Calculated properties

crystal; space group; system; method; remark; result
HfO₄Si; I4₁/amd; B_Si-Hᵢ associate, charge +1, spin 1/2, about C1 symmetry, nucleus: H with 1 O at 0.98 Å and 1 Hf at 2.55 Å, part of the defect, 2.71 Å from the atom with the most spin; PBEsol on HSE06 geometries; -; "isotropic ¹H hyperfine coupling a 0.72 MHz; axial ¹H hyperfine coupling b (A∥ = a + 2b) 2.17 MHz; net spin on the atom (in its Voronoi cell) 0.000 electrons"
AlN; F-43m; cleavage along the (111) plane, cleaved along a stepped path, lateral cell parameters 6.18 Å, 6.18 Å and 60°; r²SCAN+rVV10 on r²SCAN geometries; "not checked against measurements; may depend on the slab's thickness"; relaxed work of separation (both faces together, for the lowest structure found in r2SCAN) 6.44 J/m²
gaseous Ir(OH)4F2; -; -; PBE0-D3(BJ)//ωB97X-D3(BJ); strong spin-orbit coupling is left out; energy of the doublet relative to the quartet 16.4 kJ/mol
reactant complex of the gas-phase oxidative addition Rh(EtCp)(CO) + PH3 → RhH(EtCp)(PH2)(CO); -; singlet spin state; ωB97M-V//ωB97X-D3(BJ); not checked against measurements; enthalpy at 298 K relative to the separated reactants -184.8 kJ/mol
amorphous In-Ga-Zn oxide (In:Ga:Zn = 5:1:6); -; "O atom (bonded to 4 In; 3.16 Å from the defect) at an O vacancy with one H 2.7 Å away (charge -1; as H on metal; the missing O was bonded to 1 In, 1 Ga and 1 Zn; the metals nearest to the vacant site are Ga at 1.6 Å, Zn at 1.7 Å, In at 2.3 Å, Zn at 3.2 Å and Zn at 3.7 Å)"; DFT (r2SCAN); "such values missed their lab check; a learned potential made the glass; it may ionize in a larger cell; metals trap two of the electrons, and in HSE06 such forms are almost never as stable as charge +1"; "quadrupole coupling C_Q of ¹⁷O 3.65 MHz; field-gradient asymmetry η 0.19"
aqueous cleavage of the Si-C bond of SiF3-CH=CH2 (a cluster model of a low-k film, as made or after a plasma) by F⁻; -; 3 additional explicit water molecules, 1 M etchant, associative mechanism; ωB97M-V/SMD//B3LYP-D4; this method missed its lab check; "gas-phase electronic part of the Gibbs energy barrier at 25 °C 129.9 kJ/mol; continuum solvation part of the Gibbs energy barrier at 25 °C -15.2 kJ/mol; zero-point part of the Gibbs energy barrier at 25 °C -8.6 kJ/mol; thermal enthalpy part of the Gibbs energy barrier at 25 °C -5.3 kJ/mol; entropic (-TΔS) part of the Gibbs energy barrier at 25 °C 12.2 kJ/mol"
single Ta atom adsorbed at the B step edge (triangular microfacet) of Ru(0001); -; -; r²SCAN+rVV10; "this method missed its lab check on metal adatoms; the slab's magnetism may be an artefact"; adsorption energy at the step's foot, from the free atom (negative if bound) -8.610 eV
the aqueous cleavage of the Sn-O bond of Sn(OH)3-OSn(OH)3 (a cluster model of SnO2) by HF2⁻; -; 3 further explicit waters, etchant at 1 mol/L, a path on which the metal first binds the new group; r²SCAN-D4/SMD//B3LYP-D4; "this method missed its lab check; includes the metal's uptake of water; the metal may hold too few waters; forms with a further bridge, which can be much lower, were left out"; "Gibbs energy of the reactant complex relative to the separated reactants (25 °C) -100.7 kJ/mol; Gibbs energy of the first transition state relative to the separated reactants (Sn-F forms and H transfer, 25 °C) -92.3 kJ/mol; Gibbs energy of the first intermediate relative to the separated reactants (with the bond whole and a new group other than water on the metal, 25 °C) -134.2 kJ/mol; Gibbs energy of the second transition state relative to the separated reactants (Sn-F forms, 25 °C) -99.5 kJ/mol; Gibbs energy of the second intermediate relative to the separated reactants (with the bond whole and a new group other than water on the metal, 25 °C) -168.1 kJ/mol; Gibbs energy of the third transition state relative to the separated reactants (Sn-O breaks, 25 °C) -111.6 kJ/mol"
amorphous In-Ga-Zn oxide (In:Ga:Zn = 3:1:1); -; "O atom (neighbours Ga at 1.91 Å (which has 4 O), Zn at 2.05 Å (4 O), In at 2.27 Å (5 O), In at 2.32 Å (5 O); 2.73 Å from the defect) at an O vacancy (charge 0; the missing O was bonded to 3 In; nearest metals In at 1.7 Å, In at 1.9 Å, In at 2.0 Å, In at 3.6 Å and Zn at 3.7 Å), 1 eV broadening, energy scale calibrated to ZnO's measured peak"; r²SCAN with a full core hole; "not checked against measurements; a learned potential made the glass"; "peak cross-section of the O K-edge absorption (1st of 2 peaks) 1.17 Mb; peak cross-section of the O K-edge absorption (2nd of 2 peaks) 0.78 Mb"
O_i near the SiO₂/Si₀.₇₅Ge₀.₂₅(001) interface, Si₀.₇₅Ge₀.₂₅ strained to Si; -; depth 0.8 Å in Si₀.₇₅Ge₀.₂₅ (interface 2), 2-fold Si coordination for q = 0, 2-fold for q = -2; hybrid DFT (HSE06); "one site in one model; one charge is only metastable; its rebonding leaves an atom further out short of a bond; this method missed its lab check"; "transition level above valence band of Si0.75Ge0.25 (0/-1) 4.33 eV; transition level below conduction band of Si0.75Ge0.25 (0/-1) -3.42 eV; transition level above valence band of amorphous SiO2 (0/-1) 8.72 eV; transition level below conduction band of amorphous SiO2 (0/-1) -1.25 eV; transition level above valence band of Si0.75Ge0.25 (0/-2) 2.37 eV; transition level below conduction band of Si0.75Ge0.25 (0/-2) -1.46 eV"
coherent epitaxial film of Al₀.₂₅Ga₀.₇₅N on the (0001) surface of GaN; -; "N atom (bonded to 4 Ga at 1.91 to 1.99 Å; 2.3 Å from the defect's centre; 3.6 Å into the GaN from the interface at the N face (000-1) of GaN) at interstitial H (charge -1; 2.3 Å into the GaN from the interface at the N face (000-1) of GaN) in a stack"; PBEsol ΔSCF on HSE06 geometries; "atoms' shifts narrowly missed their lab check; one small model of the interface; the alloy is an ordered stand-in"; "core-level N 1s binding-energy shift (relative to the same atom without the defect) -0.55 eV; initial-state part of the N 1s shift (relative to the same atom without the defect) -0.50 eV; final-state (screening) part of the N 1s shift (relative to the same atom without the defect) -0.05 eV"
otherwise bare GaN (10-10) face strained −1.5% parallel to the surface; -; reaction H* + H* → H2(g) (recombinative desorption) at two bonded surface atoms (Ga-H and N-H), 1.28 nm² slab cell; r²SCAN+rVV10; -; "Bader charge of the reacting Ga atom at the transition state 1.65 e; Bader charge of the reacting N atom at the transition state -1.61 e"